Simulation summary

SiH3N(CH3)2* → SiH2N(CH3)2* + H* step on the Si-terminated IrSi(011) slab (axes b < a < c) by rev-vdW-DF2 (remark: not checked against measurements; a pose with a barely broken bond is lower) → energy of reaction with all species adsorbed separately -1.52 eV
the reaction CH3CCHC* → CH2CCHC* + H* on Ru(10-15) by r2SCAN+rVV10//rev-vdW-DF2 (remark: not checked against measurements) → energy of reaction with all species adsorbed separately -0.23 eV
methylated amorphous SiO2 (a model of SiOCH), with 2.8 Si-CH3 and 1.4 OH per nm², carrying the product of O-H* + Ru(PhEt)(Et-chd) → O-Ru(PhEt)(Et-chd·H)*, reaction Ru(PhEt)(Et-chd·H)* + H2 → Ru(Et-chd·H)(H2)* + PhEt (with further changes of bonds), surface cell area 1.45 nm² by optB88-vdW//r2SCAN+rVV10 (remark: not checked against measurements; a structure isn't fully relaxed; one patch of a glass that a learned potential made; other bonds change too; the slab may have a lower form) → energy change of reaction from isolated reactants to adsorbed products -0.16 eV, reaction energy from the separated reactants to the separated products 0.53 eV, by-product desorption energy 0.70 eV
H2O + Cl → HCl + OH reaction with all species adsorbed on Co(0001) by optB88-vdW//rev-vdW-DF2 (remark: not checked against measurements) → energy of reaction with all species adsorbed separately 1.11 eV
clean Si(001)-2×1, strained by +1.5% in its plane, reaction C (second layer) + Si (top layer) → C (top layer) + Si (second layer) (direct exchange between the top two layers; the two bonded atoms swap places directly, with no adatom or vacancy to help), 2.44 nm² cell by r2SCAN+rVV10 (remark: not checked against measurements) → reaction energy (ΔE_rxn) -0.80 eV
CaMgSi2O6 glass, reaction Si-O + H2O → Si-OH + H-O of one molecule with one Si-O bond, at one 1.61 Å bond chosen for a low-energy saddle point, where the Si under attack has 4 O neighbours and the leaving O has 1 Si and 3 Ca, its other bonds lying at 94°, 105° and 136° to this one by r2SCAN on r2SCAN+rVV10 geometries (remark: the same calculation in r2SCAN+rVV10 missed its lab check on reaction energies; a learned potential made the glass; other bonds change too; the search is unsure in glasses with a metal; the attacked bond doesn't fully break) → reaction energy relative to the gas-phase molecule and the pristine glass (negative = exothermic) 0.09 eV
adsorbate-free amorphous Al2O3, reaction Hf(NMe2)4 → Hf(NMe2)3* + NMe2* (Hf(NMe2)4 = tetrakis(dimethylamido)hafnium) at a full inhibitor layer of (dimethylamino)trimethylsilane (bound by SiMe3(NMe2) → SiC4H12N* + CH3*; 0.9 per nm²), surface cell area 1.11 nm² by rev-vdW-DF2//r2SCAN+rVV10 (remark: not checked against measurements; one patch of a glass that a learned potential made) → energy change of reaction from isolated reactants to adsorbed products -0.28 eV
clean IrO2(110) surface, etch step Cl2(g) → 2 Cl (each on 1 Ir) (Cl2 breaking its Cl-Cl bond), 1.20 nm² supercell by RPBE//r2SCAN+rVV10 (remark: not checked against measurements; its electronic state is in doubt) → reaction energy relative to the separated reactants -2.91 eV
reaction Rh(CH2CHCHCH)(Cp)* → Rh(Cp)* + CH2CHCHCH* on Rh(111) by rev-vdW-DF2 (remark: this method puts whole depositions too far uphill) → energy of reaction with all species adsorbed separately 0.02 eV
Al(CH3CH(CH2)CH3)(Me-amd)* → Al(Me-amd)* + CH3CH(CH2)CH3* on the Al/Ni-terminated NiAl(110) surface, Me-amd: N,N'-dimethylacetamidinate by optB88-vdW//rev-vdW-DF2 (remark: this method puts whole depositions too far uphill) → energy of reaction with all species adsorbed separately 0.80 eV
dissociation of adsorbed CH2CC into adsorbed CHCC and H on Mo(110) by rev-vdW-DF2 (remark: not checked against measurements) → energy of reaction with all species adsorbed separately -0.41 eV
dissociation of adsorbed CHNH2 into adsorbed CHNH and H on Ni(111) by rev-vdW-DF2 (remark: not checked against measurements) → energy of reaction with all species adsorbed separately -0.38 eV
clean (110) surface of tungsten, reaction CHO2* → H* + CO2 at a full inhibitor layer of HCOOH (bound by HCOOH → CHO2* + ½ H2; 7.4 per nm²), surface cell area 1.48 nm² by RPBE//r2SCAN+rVV10 (remark: r2SCAN+rVV10 missed its lab check on layers' densities and losses) → reaction energy ΔE, products in the adsorbed state 0.51 eV, ΔEr (gaseous product desorbed) 0.59 eV, by-product desorption energy 0.08 eV
reaction Al(EtCp)Cl* → Al(EtCp)* + Cl* on Al-terminated RuAl(100) by r2SCAN+rVV10//rev-vdW-DF2 (remark: this method puts whole depositions too far uphill) → energy of reaction with all species adsorbed separately 0.40 eV
NH2* → NH* + H* on Ni/Si-terminated NiSi(111) by rev-vdW-DF2 (remark: not checked against measurements) → energy of reaction with all species adsorbed separately -0.21 eV
dissociation of adsorbed BBB into B2* and B* on Al-terminated Al3Ti(110) by RPBE//rev-vdW-DF2 (remark: not checked against measurements; the surface itself rearranges) → energy of reaction with all species adsorbed separately 0.77 eV
HCO* → CH* + O* step on the Si-terminated PtSi(011) slab (axes b < a < c) by optB88-vdW//rev-vdW-DF2 (remark: not checked against measurements; the surface itself rearranges) → energy of reaction with all species adsorbed separately 0.01 eV
reaction CH3CH(O)CH2N(CH2)CH2* → CH3CH(O)CH2NCH2* + CH2* on Ni-terminated δ-Ni2Si(100) (axes b < a < c) by optB88-vdW//rev-vdW-DF2 (remark: not checked against measurements) → energy of reaction with all species adsorbed separately 0.17 eV
reaction Mo(N(CH3)2)* + H* → Mo* + HN(CH3)2* on Si-terminated hexagonal MoSi2(10-11) by r2SCAN+rVV10//rev-vdW-DF2 (remark: this method puts whole depositions too far uphill) → energy of reaction with all species adsorbed separately 0.97 eV
the reaction cyclo[CH(SiI2)CHCHCHCH]* → cyclo[CH(SiI)CHCHCHCH]* + I* on Si-terminated NiSi2(111) by r2SCAN+rVV10//rev-vdW-DF2 (remark: not checked against measurements) → energy of reaction with all species adsorbed separately -0.03 eV
F-passivated Si(111), reaction H(g) + F* → HF(g) (abstraction by a radical) at a surface Si atom, 1.15 nm² supercell by RPBE//r2SCAN+rVV10 (remark: not checked against measurements) → reaction energy from separated reactants to separated products -0.48 eV
CH2C(O)CHNCH2O + O → CH2C(O)CHNCHO + OH reaction with all species adsorbed on Cu(111) by RPBE//rev-vdW-DF2 (remark: not checked against measurements) → energy of reaction with all species adsorbed separately -0.39 eV
dissociation of adsorbed SiHF3 into SiHF2* and F* on Si-terminated CoSi2(111) by rev-vdW-DF2 (remark: not checked against measurements) → energy of reaction with all species adsorbed separately -0.29 eV
NH2/NH-terminated a-Si3N4 (4.3 NH2 nm⁻², 4.3 NH nm⁻²), etch step (*N)2SiF2 + HF(g) → (*N)SiF3 + *NH (HF breaking the Si-N back bond; once the site has reacted with 1 HF), central Si with r(Si–F) = 1.59, 1.61 Å and r(Si–N) = 1.73, 1.75 Å before reaction, scissile bond 1.73 Å, A_cell = 1.16 nm² by rev-vdW-DF2//r2SCAN+rVV10 (remark: not checked against measurements; its edge-sharing tetrahedra may be unusually reactive; one patch of a glass that a learned potential made; one site of one small amorphous model; the surface is metastable, as it has a lower form) → product energy relative to the separated reactants -0.02 eV
scission of surface-bound SiHCH3 into surface-bound CH3 and SiH on the Co/Si termination of CoSi(100) by rev-vdW-DF2 (remark: not checked against measurements) → energy of reaction with all species adsorbed separately 0.53 eV
HCO* → CH* + O* on Al/Sc-terminated Al3Sc(111) by RPBE//rev-vdW-DF2 (remark: not checked against measurements) → energy of reaction with all species adsorbed separately -1.71 eV
Si36N22C28H54 model of a-SiCN:H at 39 at% H, reaction Si-C + H2 → Si-H + H-C of one molecule with one Si-C bond, minimum over the sampled bonds of this type by rev-vdW-DF2 on r2SCAN+rVV10 geometries (remark: the same calculation in r2SCAN+rVV10 missed its lab check on reaction energies; the glass is a bond-switching model) → reaction energy relative to the gas-phase molecule and the pristine glass (negative = exothermic) -1.02 eV
CH3N(CH2)CH2CN(CH)CH3* → CH3N(CH)CH2CN(CH)CH3* + H* on Al/Co-terminated CoAl(110) by optB88-vdW//rev-vdW-DF2 (remark: not checked against measurements) → energy of reaction with all species adsorbed separately -0.01 eV
clean TiN(100) surface, reaction [C5H4N]* + Ru(chd)(CO)3 → [C5H4N]Ru(chd)(CO)2* + CO (Ru(chd)(CO)3 = tricarbonyl(1,3-cyclohexadiene)ruthenium) at a full inhibitor layer of pyridine (bound by pyridine → C5H4N* + ½ H2; 4.5 per nm²), less one molecule per cell,, surface cell area 1.78 nm² by rev-vdW-DF2//r2SCAN+rVV10 (remark: not checked against measurements; a spectator ligand has slipped on or left its metal; other bonds change too) → energy change of reaction from isolated reactants to adsorbed products 1.03 eV, reaction energy from the separated reactants to the separated products 1.17 eV
As2Se3 glass, reaction As-Se + H2O → As-OH + H-Se of one molecule with one As-Se bond, representative scissile bond of 2.5 Å, attacked As center 3-fold coordinated by Se, departing Se 2-fold by As with a bond angle of 88° by rev-vdW-DF2 on r2SCAN+rVV10 geometries (remark: the same calculation in r2SCAN+rVV10 missed its lab check on reaction energies; a learned potential made the glass; the attacked bond doesn't fully break) → reaction energy relative to the gas-phase molecule and the pristine glass (negative = exothermic) 0.75 eV
MoO(OH)N* decomposition to MoO2N* + H* over Mo/N-terminated β-Mo2N(001) by r2SCAN+rVV10//rev-vdW-DF2 (remark: this method puts whole depositions too far uphill) → energy of reaction with all species adsorbed separately -0.40 eV
dissociation of adsorbed TaNI into adsorbed TaI and adsorbed N on the N-terminated (10-11) surface of ε-TaN by r2SCAN+rVV10//rev-vdW-DF2 (remark: this method puts whole depositions too far uphill) → energy of reaction with all species adsorbed separately 1.04 eV